DFT results

PBEsol run on CoAg [P2/m] finished: formation energy = 0.44 eV per atom
PBEsol run on AgBP2S6, sheet finished: ionization potential = 5.75 eV